Computed values

## orthorhombic HfTiO4 (hafnium titanate) (space group Pmc2_1), neutral O monovacancy (next to 2 Ti), 24-atom cell, from the pure elements
MACE-MPA-0 (machine-learned potential) results
remark: doubtful
defect formation energy: 5.46 eV

## (001) pyrite-type gold diantimonide surface, 6.7 Å film
PBE+D4 results
density of states within about 0.2 eV of the Fermi level: 0.617 states/eV per atom

## AlGaMgO4 (space group R3m), Si substituting for Al, 1 in 4
DFT (PBE) results
substitution energy: 3.07 eV

## (100) tetragonal Cd3STe2 surface (space group I-4m2), 9.1 Å film
DFT-LDA results
ionization energy: 5.58 eV

## L21 TiFe2Sn, neutral Sn on the Ti site, 32-atom cell
DFT (PBEsol) results
density of states within about 0.4 eV of the Fermi level: 0.524 states/eV per atom

## monoclinic Sn3GeSi2N8 (space group Pm), C-on-N substitution (site 2 of 8), 6.25% C
DFT (PBEsol) results
lattice constant a: 8.321 Å
lattice constant b: 3.162 Å
lattice constant c: 8.369 Å
mean distance from the doped site to its 3 nearest neighbours: 2.013 Å
change in volume per atom: 1.009 %

## tetragonal TiTaRu2 (space group P4/mmm), neutral Ti on the Ta site, 32-atom cell, from the pure elements
DFT (PBEsol) results
defect formation energy: -0.96 eV

## CaSb2 (calcium diantimonide), film with its surfaces parallel to the (010) planes, about 9 Å thick, with Eu for the outermost Ca
DFT (r2SCAN) results
calculated band gap: 0.00 eV